Calculated properties

- Cu$_{2}$MgCa in Pnma, no. 62: r²SCAN main component V$_{zz}$ of the EFG tensor at Ca 1.63 ×10²¹ V/m², EFG asymmetry (Ca) 0.72, magnitude of e²qQ/h at the Ca site 1.61 MHz, highest nuclear quadrupole resonance frequency of calcium 0.325 MHz, main component V$_{zz}$ of the EFG tensor at Mg -0.82 ×10²¹ V/m², EFG asymmetry (Mg) 0.43
- Pd$_{3}$NiP$_{2}$ in Ibam, no. 72: r²SCAN interband ε$_{2}$ at 0.5 eV 69, interband ε$_{2}$ at 0.75 eV 36, interband ε$_{2}$ at 1 eV 23, interband ε$_{2}$ at 1.25 eV 20, interband ε$_{2}$ at 1.5 eV 20, interband ε$_{2}$ at 2 eV 12